- amorphous oxide with a metal composition of In:Ga:Zn = 4:2:3, In atom (bonded to 6 O; 3.48 Å from the defect) at interstitial H (charge -1; as H on metal; nearest metals Zn at 1.8 Å, In at 1.9 Å, Zn at 3.0 Å, Zn at 3.1 Å and In at 3.2 Å): DFT (r2SCAN) (remark: not checked against measurements; a learned potential made the glass; usually not the lowest form at this charge; without the cell's charged background, about 0.2 eV higher per unit of positive charge; with the core hole its sign may differ) initial-state In 1s binding energy relative to the average for indium in the defect-free film 0.04 eV, initial-state contribution to the In 1s binding energy shift, referenced to the same atom with no defect present -0.05 eV
- the aqueous cleavage of the Si-N bond of Si(CH3)2(NH2)-NHSiH3 (a cluster model of SiCN) by HF, 3 further explicit waters, etchant at 1 mol/L, associative path: PBE0-D3(BJ)/SMD//B3LYP-D4 (remark: this method missed its lab check) free energy of the pre-reaction complex with respect to the isolated reactants at 25 °C -13.4 kJ/mol, free energy of the Si–F bond-forming transition state TS1 relative to the isolated reactants at 25 °C 12.7 kJ/mol, Gibbs free energy at 25 °C of adduct intermediate Int1 referenced to the infinitely separated reactants -21.1 kJ/mol, second-intermediate free energy referenced to the free reactants (adduct, 25 °C) 27.1 kJ/mol, free energy of the third transition state (Si-N bond breaking with hydrogen transfer) with respect to the isolated reactants at 25 °C 29.6 kJ/mol, product-complex free energy at 25 °C, referenced to the free reactants -51.7 kJ/mol
- bare (111) face of platinum, H2O adsorbed on a full inhibitor layer of (dimethylamino)trimethylsilane (bound by SiMe3(NMe2) → SiC5H14N* + ½ H2; 1.8 per nm²), 1.67 nm² supercell: r2SCAN+rVV10 (remark: this method missed its lab check on layers' densities and losses) adsorption energy of the intact molecule, negative when bound -0.42 eV
- Hf9Ni11 [I4/m], r2SCAN structure: LAK + Boltzmann transport with a constant mean free path (remark: the same calculation in r2SCAN missed its lab check) ordinary low-field Hall coefficient R_H for B ∥ a at 295 K (negative for electrons) 0.600 ×10⁻¹⁰ m³/C, weak-field ordinary Hall constant at 295 K for a c-axis field (positive if hole-like) 8.67 ×10⁻¹⁰ m³/C, low-field ordinary Hall constant at 295 K, averaged over field directions (positive if hole-like) 3.29 ×10⁻¹⁰ m³/C
- bare TiN (100) substrate, C atom (in C2H6N; bonded to 3 H and N; one of 2 alike) of the adsorbed product of the step SiMe2(NMe2)2 → SiMe2(NMe2)* + NMe2*, θ = 0.86 nm⁻²: r2SCAN on r2SCAN+rVV10 geometries (remark: the product may have lower forms; the hole is probably overscreened in this small cell) Bader charge of C with the core hole (hole charge included) -0.75 e, adsorbate Bader electron gain in the core-hole state (overstates charge transfer) 0.55
- bare Ru(0001), reaction Hf(NEtMe)4 → Hf(NEtMe)3* + NEtMe* (Hf(NEtMe)4 = tetrakis(ethylmethylamido)hafnium) at a full inhibitor layer of ethanol (bound by EtOH → C2H5O* + ½ H2; 5.7 per nm²), 1.57 nm² cell, gas at 10 Pa: transition-state theory on r2SCAN+rVV10 (remark: not checked against measurements; a product has no bond to the surface, and might desorb; an unconfirmed saddle; includes a rearrangement of the surface; the inhibitors move aside, over an unknown barrier; with estimated vibrations) log10 of the site-normalized net reaction rate in s⁻¹ at 150 °C, with competing channels neglected -23.5, log10 of the site-normalized net reaction rate in s⁻¹ at 250 °C, with competing channels neglected -20.3, log10 of the site-normalized net reaction rate in s⁻¹ at 350 °C, with competing channels neglected -18.1
- bare tetragonal SrTiO3(001), SrO-ended, etch step *OH + *OH → *O + H2O(g) (H2O forming from OH and a neighbouring OH; once the site has reacted with 2 HBr), 1.21 nm² cell: HSE06-D3(BJ)//r2SCAN+rVV10 (remark: not checked against measurements; the initial surface may have a lower form; the product is barely a minimum) energy of reaction to the adsorbed products, desorption energy not included 0.43 eV
- P42/nmc tetragonal Hf0.5Zr0.5O2, Sc on 6.25% of cation sites, compensating O vacancies on 1.56% of O sites, Hf15Zr15Sc2O63 SQS supercell, one configuration, matched to the polar phase's (111) plane at -2% biaxial strain, own lowest-energy orientation: DFT (PBEsol) (remark: not checked against measurements; the tetragonal cell is distorted, and is tetragonal only on average) average ion-clamped dielectric constant ε_∞ 5.24
- F atom loss from gaseous FeF3 to form FeF2: B2GP-PLYP-D3(BJ)//ωB97X-D3(BJ) (remark: not checked against measurements) BDE at 0 K 3.36 eV
- amorphous In-Ga oxide (In:Ga = 1:5), O atom (bonded to 1 In and 2 Ga; 2.62 Å from the defect) at an O vacancy holding two H (charge +2; as one H on metal and a hydroxyl; the missing O was bonded to 1 In and 3 Ga; nearest metals Ga at 1.9 Å, Ga at 2.2 Å, Ga at 2.3 Å, In at 2.5 Å and Ga at 3.6 Å): DFT (r2SCAN) (remark: not checked against measurements; a learned potential made the glass; without the cell's charged background, about 0.2 eV higher per unit of positive charge; with the core hole its sign may differ) initial-state O 1s binding energy relative to the average for oxygen in the defect-free film 0.34 eV, initial-state contribution to the O 1s binding energy shift, referenced to the same atom with no defect present 0.41 eV
- 4H-SiC, C_Si-V_Si complex, 4H polytype, charge -3, spin 1/2, on the hexagonal site of Si and the quasi-cubic site of Si, about Cs symmetry, nucleus: C with 1 C at 1.67 Å and 3 Si at 1.92 to 1.94 Å, 2.6 Å from the atom with the most spin, mean of 2 alike: hybrid DFT (HSE06) isotropic ¹³C hyperfine coupling constant 16.1 MHz, anisotropic ¹³C HFC A_aniso (A∥ = A_iso + 2A_aniso) 1.83 MHz, Voronoi atomic spin population ρ 0.015 electrons, s-orbital spin population in the atom's PAW sphere 0.002 electrons, p-orbital spin population in the atom's PAW sphere 0.008 electrons
- one Ar atom on free-standing pristine monolayer InSe: transition-state theory on r2SCAN+rVV10 (remark: not checked against measurements; rough, by a factor of ten or more; no tunnelling) log10 k (through-sheet barrier-crossing rate k in s⁻¹ per opening, from gas at 1 bar, 25 °C) -78.4, common logarithm of the kinetic prefactor in s⁻¹ for transmission through one opening from gas at 1 bar and 25 °C 5.4, log10 k (through-sheet barrier-crossing rate k in s⁻¹ per opening, from gas at 1 bar, 400 °C) -31.5, common logarithm of the kinetic prefactor in s⁻¹ for transmission through one opening from gas at 1 bar and 400 °C 5.6
- wurtzite Al0.75Sc0.25N carrying Hf on the cation sublattice at 8.33% site occupancy and C on the anion sublattice at 8.33% site occupancy, zero stress, one Al32Sc12Hf4C4N44 special quasirandom structure (SQS): hybrid DFT (HSE06) (remark: this method missed its lab check) computed band-gap energy (counting any defect levels) 3.5 eV
- InGaZnO4 in the amorphous state, O atom (bonded to 2 In and 2 Zn; 2.97 Å from the defect) at an O vacancy holding one H (charge -1; as H on metal; the missing O was bonded to 1 In, 1 Ga and 1 Zn; nearest metals In at 1.8 Å, Zn at 1.9 Å, Ga at 2.1 Å, In at 2.7 Å and In at 3.5 Å): HSE06 on r2SCAN geometries (remark: such values missed their lab check; a learned potential made the glass; it may ionize in a larger cell; metals trap two of the electrons, and in HSE06 such forms are almost never as stable as charge +1) ¹⁷O quadrupolar coupling constant C_Q -3.07 MHz
- gaseous W(CO)4(N2)⁻, doublet, anion of: tetracarbonyl(dinitrogen)tungsten: ωB97X-D3(BJ) energy of zero-point vibrations 1.100 eV
- W native oxide, modeled as a-WO3 with 4.1 OH/nm², reaction O-H* + Ru(EtCp)(NC4H4) → O-Ru(EtCp)* + pyrrole (Ru(EtCp)(NC4H4) = (ethylcyclopentadienyl)(pyrrolyl)ruthenium), 1.46 nm² supercell: rev-vdW-DF2//r2SCAN+rVV10 (remark: r2SCAN+rVV10 missed its lab check on barriers; one patch of a glass that a learned potential made) activation energy E_a referenced to the adsorbed state 0.46 eV, ΔE_TS (vs. separated reactants) -0.87 eV
- amorphous In-Ga-Zn oxide (In:Ga:Zn = 4:1:1), In atom (bonded to 5 O; 3.91 Å from the defect) at an O vacancy (charge 0; the missing O was bonded to 2 In and 2 Ga; nearest metals Ga at 1.5 Å, Ga at 1.7 Å, In at 2.3 Å, In at 2.4 Å and Ga at 3.4 Å): HSE06 on r2SCAN geometries (remark: such values missed their lab check, which had only other elements; a learned potential made the glass; the structure isn't a minimum in HSE06) indium-115 quadrupolar coupling C_Q -250 MHz
- Si(nPr)(OMe)3 adsorbed on bare Cu(111), coverage 0.67 per nm², intact: rev-vdW-DF2 shortest O-Cu bond length between adsorbate and surface 2.33 Å
- reaction of the H2PO4⁻ anion with Si(OH)3–OSiH3 (model compound for SiO2) that cleaves the Si–O linkage in water, extra explicit waters: 3, etchant: 1 M, mechanism: associative: ωB97M-V/C-PCM//B3LYP-D4 (remark: this method missed its lab check; the change with temperature is unreliable) log10 of the reaction rate per bond in 1/s from the Eyring equation at 80 °C with 1 M etchant 2.8, log10 of the reaction rate per bond in 1/s from the Eyring equation at 160 °C with 1 M etchant 2.6
- gas-phase dissociative ionization e⁻ + ZrCl2(NEtMe) → ZrCl(NEtMe) + Cl⁺ + 2 e⁻: r2SCAN-D4//ωB97X-D3(BJ) (remark: not checked against measurements; a ground state's spin is unsure) thermochemical reaction threshold ΔE(0 K) 18.41 eV
- GaAs (F-43m) with Mg on 3.12% of the Ga sites (6.9×10²⁰ cm⁻³), periodic array of neutral dopants, at the undoped r2SCAN lattice, no spin-orbit coupling: HSE06 on r2SCAN geometries (remark: not checked against measurements) E_c(L) − E_CBM in the undoped host 0.411 eV, doping shift ΔE_L − ΔE_c of the CB valley at L relative to the band edge 0.004 eV
- H-covered Si(001)-2×1, reaction H* + H* → H2(g) (recombinative desorption) at neighbouring atoms of two dimers in one row (Si-H and Si-H), 2.36 nm² cell: ωB97M-V//r2SCAN+rVV10 (remark: not checked against measurements) reaction energy to the separated products 2.71 eV, E_rxn, adsorbed final state, no desorption 2.66 eV, desorption energy of the gas-phase product 0.06 eV
- BN [F-43m], γ-line for a rigid shift of 1/2[1-10] on the (111) plane, on the shuffle plane, electron density n_e = 2×10²⁰ /cm³ (free carriers): PBEsol on r2SCAN geometries (remark: not checked against measurements) unstable SFE with out-of-plane relaxation only 6996 mJ/m²
- acid hydrolysis of the Si–O bond in the low-k organosilicate cluster model Si(CH3)2F-OSiH3 by aqueous H3O⁺, extra explicit waters: 3, etchant: 1 M, mechanism: associative: LC-ωPBE-D3(BJ)/SMD//B3LYP-D4 (remark: this method missed its lab check; probably too high, as the hydronium must stay beside the bond) effective activation Gibbs energy at 25 °C (maximum rise above the lowest preceding minimum, reactants included) 100.1 kJ/mol, log10 of the reaction rate per bond in 1/s from the Eyring equation at 25 °C with 1 M etchant -4.7
- bare Ru(0001) versus methylated amorphous SiO2 (a model of SiOCH), with 2.8 Si-CH3 and 1.4 OH per nm², initial uptake of tricarbonyl(trimethylenemethane)ruthenium after the inhibitor aniline (100 Pa; a layer with a one-molecule gap in each cell wherever it stays), precursor pressure of 10 Pa: transition-state theory on optB88-vdW//r2SCAN+rVV10 (no better than guessing on published processes) (remark: r2SCAN+rVV10 missed its lab check on sticking probabilities; first steps on ideal surfaces, not a film's selectivity; one patch of a glass that a learned potential made; the slab may have a lower form; this approach missed its lab check on selectivity; uptake on Ru(0001) may be too high; uptake on SiOCH is rough) log10 of the uptake rate ratio of Ru(0001) to SiOCH at 150 °C 8.2
- β-Si3N4 [P63/m], point defect V_N, N site with Si coordination number 3 and average bond distance 1.74 Å, supercell moment 1 μB for charge -2, 0 μB for charge -3: HISS (remark: this method missed its lab check) triple acceptor level (-3/-2) above E_v 6.09 eV, triple acceptor level (-3/-2) below E_c 0.54 eV
- nitrogen incorporated in place of oxygen in an amorphous oxide of In, Ga and Zn in the atomic ratio 2:1:2, O site, first coordination shell in the undefected structure: 2 Ga (1.82, 1.85 Å) + 1 Zn (1.98 Å): hybrid DFT (HSE06) (remark: a learned potential made the glass; not checked against measurements, and a related check on crystals missed; a single hole may be bound too weakly; one site in one model) donor level (0/+1) below E_c 0.67 eV, acceptor level (-1/0) below E_c 0.62 eV, donor level (0/+1) above E_v 1.58 eV, acceptor level (-1/0) above E_v 1.63 eV
- fluorinated anatase TiO2(001), with 4.7 terminal F per nm², surface O atom (bonded to 2 Ti; 0.9 Å below the surface's top heavy atom; one of 6 alike): r2SCAN on r2SCAN+rVV10 geometries (remark: the real surface's full reconstruction is left out) net Bader charge of the oxygen atom in the ground state -1.07 e, Bader charge of O with the core hole (hole charge included) -0.68 e
- wurtzite AlN doped with Zn on 6.25% of cation sites and charge-compensated by vacancies on 2.08% of the N sites, zero pressure, one Al45Zn3N47 SQS, single-domain state: DFT (LDA) (remark: not checked against measurements) elastic stiffness coefficient c11 (Voigt notation) 364 GPa, elastic stiffness coefficient c12 (Voigt notation) 138 GPa, elastic stiffness coefficient c13 (Voigt notation) 110 GPa, elastic stiffness coefficient c33 (Voigt notation) 338 GPa, elastic stiffness coefficient c44 (Voigt notation) 104 GPa
- gaseous triisopropoxyborane (B(OiPr)3), O atom (bonded to B and C; one of 3 alike), isolated gas-phase molecule: r2SCAN+rVV10 bond length d(O-B) 1.37 Å, bond length d(O-C) 1.44 Å
- a-SiO2 with an OH site density of 4.1 sites/nm², tricarbonyl(trimethylenemethane)ruthenium adsorbed on a full inhibitor layer of butyltrihydroxysilane (bound by Si(nBu)(OH)3 + H* → SiC4H11O2* + H2O; 2.8 per nm²), 10 Pa gas pressure, 1.45 nm² cell: transition-state theory on r2SCAN+rVV10 (remark: not checked against measurements; one patch of a glass that a learned potential made; the slab has a lower form; with estimated vibrations) common logarithm of the fraction of sites occupied by the intact molecule at equilibrium at 250 °C, disregarding reactions -7.9
- baddeleyite-type HfO2, Si_Hf-N_i complex, charge-state-specific ground-state geometry: DFT (r2SCAN) (remark: the supercell may bias an open shell's anisotropy; not checked against measurements) lowest principal value of the defect elastic dipole, q = +2, Fermi energy at the valence-band maximum (expansion positive) -2.8 eV, median eigenvalue of P_ij for q = +2 and E_F = E_v (positive = lattice expansion) 9.2 eV, elastic dipole tensor, max. principal value (q = +2, E_F at VBM, > 0 for expansion) 19.5 eV